r2SCAN+rVV10 gives K5Cu3Br9 [Cm] a largest atomic moment of 0.33 μB, a magnetisation of 0.00 T and a lead of parallel spins over the best other order of -2 meV per magnetic atom.
DFT-r2SCAN gives brucite-type cobalt dihydroxide (remark: the magnetic order is undecided) a largest atomic moment of 2.59 μB and a magnetisation of 0.00 T.